Simulation summary

bare AlN(10-10), etch step SF6(g) → 3 F (each on 1 Al) + SF3 (on 1 N) (SF6 breaking its S-F bond), 0.93 nm² cell
functional: rev-vdW-DF2//r2SCAN+rVV10
remark: not checked against measurements; a spin crossing wasn't calculated
activation barrier (from the adsorbed state): -0.05 eV
transition-state energy (relative to the separated reactants): -0.36 eV
reverse barrier: 5.25 eV
overall barrier (largest rise from any state to a later one): 0.00 eV

an extra Ni atom in amorphous SiO2 with one OH group to six Si, charge +2, mean over cells' lowest sites
functional: r²SCAN
remark: the glass is a bond-switching model
Bader charge of Ni: 1.41 e
net spin moment: 2 μB